DFT results

1. CO2* → CO* + O* on the Sc/Si-terminated ScSi(010) surface (lattice constants c < a < b): RPBE//rev-vdW-DF2 (remark: the saddle has no imaginary mode on a rigid slab) activation energy from the adsorbed reactant 0.83 eV, transition-state level on the energy profile, with the gas-phase reactant as zero -0.56 eV
2. dissociation of adsorbed Hf(N(CH3)2)3 into adsorbed Hf(N(CH3)2)2 and N(CH3)2 on Hf/N-terminated HfN(100): rev-vdW-DF2 (remark: this method missed its lab check) activation energy from the adsorbed reactant 1.05 eV
3. reaction Ni(Cp)* → Ni* + (Cp)* on Al-terminated NiAl(100): RPBE//rev-vdW-DF2 (remark: a much lower path may exist; the saddle is mainly another motion than the bond's breaking) activation energy from the adsorbed reactant 1.13 eV
4. SiHC(CH3)(NCH3)2(ads) → SiC(CH3)(NCH3)2(ads) + H(ads) on NiSi(010) (Ni/Si termination, b < a < c): RPBE//rev-vdW-DF2 (remark: the surface itself rearranges) activation energy from the adsorbed reactant 0.45 eV
5. *CH3CH2I → *CH2CH2I + *H on Ru(0001) predosed with oxygen to 9.8 atoms nm⁻², lateral cell area: 1.02 nm²: r2SCAN+rVV10//rev-vdW-DF2 (remark: the same calculation in rev-vdW-DF2 missed its lab check on clean surfaces' barriers; the barrier may be too high, as the path starts above the reactants' lowest state) activation energy from the adsorbed reactant 1.17 eV, reverse activation energy relative to the separately adsorbed products 0.56 eV
6. *Ir(CH2CHCH2) → *Ir(CH2CCH2) + *H on Ir(111) predosed with nitrogen to 5.8 atoms nm⁻², lateral cell area: 1.03 nm²: optB88-vdW//rev-vdW-DF2 (remark: the same calculation in rev-vdW-DF2 missed its lab check on clean surfaces' barriers; the barrier may be too low, as DFT didn't follow the whole path; DFT didn't follow the whole path) activation energy from the adsorbed reactant 1.62 eV, reverse activation energy relative to the separately adsorbed products 0.51 eV
7. the reaction Cu(C2H4)* → Cu* + C2H4* on Al/Cu-terminated θ-CuAl2(101): optB88-vdW//rev-vdW-DF2 (remark: the same calculation in rev-vdW-DF2 missed its lab check) activation energy from the adsorbed reactant 0.48 eV
8. reaction Rh(MeCp)(chd)* → Rh(chd)* + (MeCp)* on Rh(211) precovered with 7.9 NH per nm², 1.78 nm² cell, chd: 1,3-cyclohexadiene: optB88-vdW//rev-vdW-DF2 (remark: the same calculation in rev-vdW-DF2 missed its lab check on clean surfaces' barriers; getting through the layer probably has a higher barrier) activation energy from the adsorbed reactant 0.90 eV, transition-state level on the energy profile, with the gas-phase reactant as zero -0.32 eV
9. SiCH3* dissociation into CH3* and Si* on the Si/Ti-terminated Ti5Si3(0001) surface: RPBE//rev-vdW-DF2 (remark: the program warned about an electronic state; the barrier may be too low, as DFT didn't follow the whole path) activation energy from the adsorbed reactant 1.07 eV
10. the reaction CHNH2* → CHNH* + H* on Si-terminated Mo5Si3(110): RPBE//rev-vdW-DF2 activation energy from the adsorbed reactant 1.37 eV
11. the reaction TaCpN* → Ta(Cp)* + N* on N-terminated ε-TaN(10-11): rev-vdW-DF2 (remark: this method missed its lab check; the saddle has no imaginary mode on a rigid slab) activation energy from the adsorbed reactant 1.06 eV
12. surface reaction MoOF4_ads → MoOF3_ads + F_ads on Mo(110) with 3.6 × 10¹⁴ cm⁻² of preadsorbed C2H5, lateral cell area: 1.12 nm²: rev-vdW-DF2 (remark: this method missed its lab check on clean surfaces' barriers; the layer rearranges into a higher form than its reference, and a lower one may exist; it may split as it lands; the barrier may be too high, as the path starts above the reactants' lowest state) activation energy from the adsorbed reactant 0.60 eV